r2SCAN+U gives AgCo(SeO4)2 (C2/m) a magnetic moment of 0.0 μB/atom. r2SCAN+DMFT at 600 K with a fixed double counting, paramagnetic predicts that CaFeIrSi2 (I-4m2) (double counting: fixed, bands: r2scan, kelvin: 600) has a paramagnet's gap by DMFT of 0.0 eV, a mass enhancement by DMFT of 1.48, an electronic heat capacity coefficient γ by DMFT, per formula unit of 11.8 mJ/(mol K²), a paramagnet's largest lasting local moment along one axis by DMFT of 0.57 μB and a largest instantaneous local moment along one axis by DMFT of 1.76 μB.